Compound, Case, Theory, Remark, Result
amorphous indium gallium zinc oxide with an atomic ratio of In:Ga:Zn = 5:1:6, "Zn atom (neighbours O at 1.98, 1.99 and 2.04 Å; H at 1.72 Å; nearest metal Zn at 2.95 Å; 1.72 Å from the defect) at an O vacancy holding one H (charge 0; as H on metal; the missing O was bonded to 1 In, 1 Ga and 2 Zn; nearest metals Ga at 1.6 Å, In at 2.0 Å, Zn at 2.6 Å, Zn at 2.7 Å and Zn at 2.7 Å)", LAK on r²SCAN geometries, a learned potential made the glass; it may ionize in a larger cell; this form is never the stable one in HSE06, net s spin on the atom (in its PAW sphere) 0.007 electrons; net p spin on the atom (in its PAW sphere) 0.010 electrons; net d spin on the atom (in its PAW sphere) 0.004 electrons
amorphous indium gallium zinc oxide with an atomic ratio of In:Ga:Zn = 1:4:1, "Ga atom (neighbours O at 1.87, 1.87, 1.89, 2.00 and 2.26 Å; nearest metal Ga at 3.09 Å; 4.48 Å from the defect) at an O vacancy with one H 2.3 Å away (charge 0; as H on metal; the missing O was bonded to 1 In and 2 Ga; the metals nearest to the vacant site are Ga at 1.7 Å, Ga at 2.0 Å, In at 2.2 Å, Zn at 3.1 Å and Ga at 3.2 Å)", LAK on r²SCAN geometries, a learned potential made the glass; this form is never the stable one in HSE06, net s spin on the atom (in its PAW sphere) 0.004 electrons; net p spin on the atom (in its PAW sphere) 0.002 electrons; net d spin on the atom (in its PAW sphere) 0.001 electrons
"InGaZnO4 (amorphous, quench rate = 3 K/ps)", "Ga atom (neighbours O at 1.84, 1.84 and 1.87 Å; H at 1.62 Å; nearest metal Ga at 3.01 Å; 1.62 Å from the defect) at an O vacancy holding one H (charge 0; as H on metal; the missing O was bonded to 1 In, 1 Ga and 2 Zn; nearest metals Ga at 2.0 Å, In at 2.1 Å, Zn at 2.1 Å, Ga at 2.9 Å and Zn at 3.3 Å)", LAK on r²SCAN geometries, a learned potential made the glass; this form is never the stable one in HSE06, net s spin on the atom (in its PAW sphere) 0.007 electrons; net p spin on the atom (in its PAW sphere) 0.009 electrons; net d spin on the atom (in its PAW sphere) 0.001 electrons
amorphous indium gallium zinc oxide with an atomic ratio of In:Ga:Zn = 4:2:3, "In atom (neighbours O at 2.07, 2.09, 2.14, 2.24 and 2.28 Å; nearest metal In at 3.23 Å; 2.23 Å from the defect) at an O vacancy with one H 3.5 Å away (charge 0; as H on metal; the missing O was bonded to 1 In, 1 Ga and 2 Zn; the metals nearest to the vacant site are In at 1.7 Å, In at 2.2 Å, In at 2.3 Å, Zn at 2.9 Å and Ga at 3.4 Å)", HSE06 on r²SCAN geometries, a learned potential made the glass; this form is never the stable one in HSE06, net s spin on the atom (in its PAW sphere) 0.003 electrons; net p spin on the atom (in its PAW sphere) 0.005 electrons; net d spin on the atom (in its PAW sphere) 0.006 electrons
amorphous In-Ga-O with In:Ga = 1:2, "O atom (neighbours Ga at 1.84 Å (which has 4 O), In at 2.10 Å (5 O), In at 2.12 Å (6 O); 3.93 Å from the defect) at an O vacancy holding one H (charge 0; as H on metal; the missing O was bonded to 1 In and 2 Ga; nearest metals Ga at 1.7 Å, Ga at 1.9 Å, Ga at 3.0 Å, Ga at 3.2 Å and In at 3.3 Å)", LAK on r²SCAN geometries, a learned potential made the glass; it may ionize in a larger cell; this form is never the stable one in HSE06, net s spin on the atom (in its PAW sphere) 0.006 electrons; net p spin on the atom (in its PAW sphere) 0.041 electrons
amorphous In-Zn-O with In:Zn = 1:5, "Zn atom (neighbours O at 1.93, 1.93 and 2.08 Å; nearest metal Zn at 2.47 Å; 2.16 Å from the defect) with the most spin in its sphere at an O vacancy holding one H (charge 0; as H on metal; the missing O was bonded to 1 In and 3 Zn; nearest metals Zn at 1.7 Å, Zn at 2.0 Å, Zn at 2.2 Å, In at 2.7 Å and Zn at 3.2 Å)", HSE06 on r²SCAN geometries, a learned potential made the glass, net s spin on the atom (in its PAW sphere) 0.076 electrons; net p spin on the atom (in its PAW sphere) 0.074 electrons; net d spin on the atom (in its PAW sphere) -0.001 electrons
amorphous Ga-Zn-O with Ga:Zn = 5:1, "Ga atom (neighbours O at 1.78, 1.85, 1.86 and 1.88 Å; nearest metal Ga at 3.05 Å; 2.3 Å from the defect) at an O vacancy with two H 3.8 and 4.0 Å away (charge +1; as unbonded H and H on metal; the missing O was bonded to 3 Ga; the metals nearest to the vacant site are Ga at 1.7 Å, Ga at 2.1 Å, Ga at 2.5 Å, Ga at 3.0 Å and Ga at 3.4 Å)", HSE06 on r²SCAN geometries, a learned potential made the glass; this form is never the stable one in HSE06, net s spin on the atom (in its PAW sphere) -0.006 electrons; net p spin on the atom (in its PAW sphere) -0.005 electrons; net d spin on the atom (in its PAW sphere) 0.006 electrons
amorphous In-Zn-O with In:Zn = 5:1, "O atom (neighbours In at 2.14 Å (which has 6 O), In at 2.19 Å (6 O), In at 2.21 Å (6 O), In at 2.24 Å (4 O); 2.81 Å from the defect) at an O vacancy with one H 2.5 Å away (charge 0; as H on metal; the missing O was bonded to 3 In and 1 Zn; the metals nearest to the vacant site are In at 2.0 Å, In at 2.4 Å, In at 2.5 Å, In at 2.5 Å and Zn at 3.7 Å)", r²SCAN, a learned potential made the glass; it may ionize in a larger cell; this form is never the stable one in HSE06, net s spin on the atom (in its PAW sphere) 0.007 electrons; net p spin on the atom (in its PAW sphere) 0.052 electrons